Within LDA (VWN), ZnIrSc2 (Fm-3m) is found to have a density of states N(E) averaged over approximately EF ± 0.2 eV of 0.557 states/eV per atom and a ⟨vF⟩ of 5.139 10⁵ m/s.
SnPbO3 (P4/mbm) was studied in PBEsol, where its ΔEf equals -1.48 eV per atom.
Within PBEsol, Pt6Y2B (Fm-3m) (using the Sc2Pt6B cell parameters) is found to have a density of states N(E) averaged over approximately EF ± 0.2 eV of 0.634 states/eV per atom, an elastic stiffness constant C11 of 318.1 GPa, an elastic stiffness constant C12 of 252.2 GPa and an elastic stiffness constant C44 of -77.18 GPa.
Within PBEsol, Ga2AgTa (P4/mmm) (using the TaCuGa2 cell parameters) is found to have a density of states N(E) averaged over approximately EF ± 0.2 eV of 0.238 states/eV per atom, a ⟨vF⟩ of 7.343 10⁵ m/s, a G_Hill of 86.70 GPa, a VRH Young's modulus of 230.8 GPa, an elastic stiffness constant C11 of 319.9 GPa and an elastic stiffness constant C12 of 222.8 GPa.
Ni2PdPtFe4 (Cmmm) (at 10 GPa) was studied in HSE06, where its magnetic moment equals 1.80 μB/atom.
TaW2S6 (Cm) (-1.6% uniaxial strain along [010]) was studied in r2SCAN+D3(BJ), where its volume equals 18.1 A^3/atom.
Within r2SCAN, ordered InP0.2As0.8 (Imm2) (ε_biax = +2.25% in the (100) plane) is found to have an E_strained − E_unstrained of 10.06 meV per atom and a mean in-plane stress (negative in compression) of 2.511 GPa.
MnRhCl6 (C2) (spins parallel) was studied in rev-vdW-DF2, where its magnetic moment equals 0.50 μB/atom.